{"formula": "bixbyite In2O3", "sg": "Ia-3", "case": "neutral In vacancy (site 2 of 2), 40-atom cell", "xc": "DFT (PBE)", "average outward breathing displacement of the defect's nearest neighbours [Å]": 0.209, "maximum host-atom displacement [Å]": 0.222}
{"formula": "PtSnS4", "sg": "No. 156", "case": "In(Sn) (site 1 of 2), 1 out of 6", "xc": "MACE-MPA-0+D3(BJ) (machine-learned potential)", "substitution energy E_sub [eV]": 0.46}